When lithium substituting for gallium (LiGa) in beta-gallium(III) oxide (charge -1, spin 1/2, on the Ga site with 4 O at a mean 1.84 Å, about Cs symmetry, nucleus: Ga with 6 O at 1.93 to 2.12 Å, 4.7 Å from the atom with the most spin, mean of 2 alike) is calculated with r2SCAN on HSE06 geometries (remark: the isotropic part lacks core polarization; in a test radical the isotropic part was over 25% off the all-electron value), the isotropic ⁶⁹Ga hyperfine coupling a is -4.36 MHz and the axial ⁶⁹Ga hyperfine coupling b (A∥ = a + 2b) is 0.39 MHz. We ran r2SCAN on HSE06 geometries on Fe on Ga's site next to O on N's site in wurtzite GaN in P63mc (charge 0, spin 2, about Cs symmetry, nucleus: Ga with 4 N at 1.90 to 1.96 Å, 3.28 Å from the atom with the most spin) (remark: the isotropic part lacks core polarization; in a test radical the isotropic part was over 25% off the all-electron value) and found that its isotropic ⁶⁹Ga hyperfine coupling a is -7.70 MHz and its axial ⁶⁹Ga hyperfine coupling b (A∥ = a + 2b) is 0.53 MHz. When Ga on Al's site next to interstitial Cu in alpha-Al2O3 in R-3c (charge +2, spin 1/2, about C1 symmetry, nucleus: Ga with 6 O at 1.86 to 2.17 Å, part of the defect, 3.76 Å from the atom with the most spin) is calculated with DD-PBE0 on HSE06 geometries (remark: the isotropic part lacks core polarization), the isotropic ⁶⁹Ga hyperfine coupling a is 4.75 MHz and the axial ⁶⁹Ga hyperfine coupling b (A∥ = a + 2b) is 1.18 MHz. We ran HSE06 on Ga on As's site next to Ga on As's site in zinc-blende GaAs in F-43m (charge -1, spin 1/2, about C1 symmetry, nucleus: Ga with 3 As at 2.45 to 2.53 Å and 1 Ga at 2.54 Å, 2.54 Å from the atom with the most spin) (remark: sensitive to the k-mesh; rough, as it's sensitive to the k-mesh; the isotropic part lacks core polarization) and found that its isotropic ⁶⁹Ga hyperfine coupling a is 107 MHz and its axial ⁶⁹Ga hyperfine coupling b (A∥ = a + 2b) is 12.7 MHz.